Simulation summary

At the r2SCAN level, PtRh3 (Cmmm, orthorhombic) shows an electronic density of states near the Fermi level (within about 0.2 eV) of 1.478 states/eV per atom, an avg. Fermi velocity vF of 4.140 10⁵ m/s, a VRH shear modulus G of 140.8 GPa, a VRH Young's modulus of 361.8 GPa, a Poisson's ratio νH in the Hill approximation of 0.285 and a longitudinal sound velocity vl (polycrystalline) of 5.629 km/s. According to r2SCAN, Y2Pt2Te (P-6m2, hexagonal) has an electronic density of states near the Fermi level (within about 0.2 eV) of 1.103 states/eV per atom, an unscreened plasma energy averaged over polarisation directions of 3.166 eV, an intraband plasma frequency ωp (E ∥ ab) of 3.387 eV, an intraband plasma energy for polarisation parallel to the c axis of 2.670 eV, a directionally averaged resistivity–mean free path product of 14.32 10⁻¹⁶ Ω m² and an in-plane ρλ product of 11.27 10⁻¹⁶ Ω m². At the r2SCAN level, Hf2Zr2CN3 (P4mm, tetragonal) shows an electronic density of states near the Fermi level (within about 0.2 eV) of 0.282 states/eV per atom. At the WC level, Ti2ZnGa3 (R-3m, rhombohedral) shows an electronic density of states near the Fermi level (within about 0.2 eV) of 0.617 states/eV per atom. At the OFR2 level, Mg3Rh2Ir (Cmmm, orthorhombic) shows an electronic density of states near the Fermi level (within about 0.2 eV) of 0.730 states/eV per atom. According to LAK, TiNb5 (C2/m, monoclinic) has an electronic density of states near the Fermi level (within about 0.2 eV) of 1.403 states/eV per atom. At the HSE06 level, SrMg2Si2 (I4/mmm, tetragonal) shows an electronic density of states near the Fermi level (within about 0.2 eV) of 0.183 states/eV per atom. At the mTASK level, MoPtNi2 (Pmm2, orthorhombic) shows an electronic density of states near the Fermi level (within about 0.2 eV) of 1.025 states/eV per atom and an avg. Fermi velocity vF of 2.891 10⁵ m/s. At the PBEsol level, NbPdAl (I4mm, tetragonal) shows an electronic density of states near the Fermi level (within about 0.2 eV) of 0.335 states/eV per atom, an avg. Fermi velocity vF of 5.087 10⁵ m/s, a VRH shear modulus G of 85.09 GPa, a VRH Young's modulus of 220.7 GPa, a single-crystal elastic constant C11 of 292.4 GPa and a single-crystal elastic constant C12 of 109.1 GPa. At the HSE12s level, TiIrAg2 (P4/mmm, tetragonal) shows an electronic density of states near the Fermi level (within about 0.2 eV) of 0.229 states/eV per atom, a spin polarisation in the vicinity of the Fermi level of 45.60 % and a maximum local spin moment of 1.050 Bohr magnetons. According to rVV10, Cd2SnPbGe2P2As2 (P1, triclinic) has an electronic density of states near the Fermi level (within about 0.2 eV) of 0.118 states/eV per atom. According to HSE06, Ge3Si2C (P3m1) has an electronic density of states near the Fermi level (within about 0.2 eV) of 0.043 states/eV per atom, a VRH shear modulus G of 66.72 GPa, a VRH Young's modulus of 163.2 GPa, a single-crystal elastic constant C11 of 181.2 GPa, a single-crystal elastic constant C12 of 55.37 GPa and a single-crystal elastic constant C13 of 43.43 GPa.